DFT results

DFT (r2SCAN) predicts that LiYPb (F-43m) has a magnetic moment per atom of 0.00 μB per atom.